compound; symmetry; system; theory; remark; result
HfZrTi2O8; Pmm2; nitrogen incorporated on the oxygen sublattice (site 4 of 8), 1 of 16 replaced; PBE; -; "cell spin magnetic moment 1 μB; maximum spin magnetic moment on a single atom 0.584 μB"
Al7Te10; R32; neutral lithium in an interstitial position, 34-atom simulation cell, Te-rich chemical potentials; SCAN; doubtful: it includes the strain energy of another functional's geometry; E_f -0.45 eV
La2Cl3I3; Amm2; neutral La vacancy (8-fold site), 24-atom cell, from the pure elements; r2SCAN+D3(BJ)-ATM; doubtful: it includes the strain energy of another functional's geometry; E_f 9.06 eV
WTaS3Se; P3m1; neutral vacancy on the sulfur sublattice (site 2 of 6), 36-atom supercell, referenced to the pure elements; r2SCAN+D3(BJ)-ATM+SOC; doubtful: it includes the strain energy of another functional's geometry; E_f 3.87 eV
C16 Zr2Ni(101) slab; -; 8.0 Å thick film; PBEsol; -; surface energy γ 1.98 J m-2
CoNiB2; Pmc21; -; PET-OMat-S (machine-learned potential); -; lowest optical phonon frequency at Γ (imaginary shown as negative) 186.7 cm^-1
Sn3PbSi4C5Ge3; Pm; -; MACE-MPA-0 (machine-learned potential); -; bulk modulus 89 GPa
Zr2AlC MAX phase; P63/mmc; neutral Al interstitial, 32-atom cell, from the pure elements; PBE; doubtful: it includes the strain energy of another functional's geometry; E_f -0.60 eV
WMoO6; Pmn21; -; r2SCAN; doubtful: it includes the strain energy of another functional's geometry; ΔEf -2.14 eV per atom
CdPb; P-6m2; -; PBEsol; -; electronic DOS in a window of about ±0.2 eV centered on the Fermi energy 0.453 states/eV per atom
Y2Al5In; I4/mmm; -; PBE; -; ΔEf -0.40 eV per atom
In4Sb3As; I-42m; -; PBE; -; atomic volume 27.1 Å³ per atom